{"formula": "GaAlLi₂O₄", "sg": "C222₁", "xc": "DFT-PBEsol", "calculated band gap [eV]": 3.77}
{"formula": "InCuAg₂", "sg": "P3m1", "xc": "DFT-PBE", "calculated band gap [eV]": 0.00}
{"formula": "ZrHfS₂Te₂", "case": "free-standing 2D crystal", "xc": "DFT-HSE06", "remark": "doubtful: the step to a band edge, which was taken from another method's bands, may not hold here", "calculated band gap [eV]": 0.00}
{"formula": "NbTaLi₂O₆ (010) surface", "sg": "Amm2", "case": "slab thickness = 6.6 Å", "xc": "HSE06@PBE", "calculated band gap [eV]": 5.97}